DFT (r2SCAN) predicts that an O atom (bonded to 3 In and 1 Ga; 3.31 Å from the defect) at an O vacancy holding one H (charge -1; as H on metal; the missing O was bonded to 3 In and 1 Ga; nearest metals Ga at 1.9 Å, In at 2.6 Å, In at 2.7 Å, In at 3.1 Å and Ga at 3.2 Å) in low-density non-crystalline InGaZnO4 (mass density 5.53 g/cm³) (remark: such values missed their lab check; a learned potential made the glass; metals trap two of the electrons, and in HSE06 such forms are almost never as stable as charge +1; includes a lasting rearrangement of the glass) has a quadrupole coupling C_Q of ¹⁷O of -2.11 MHz and a field-gradient asymmetry η of 0.68.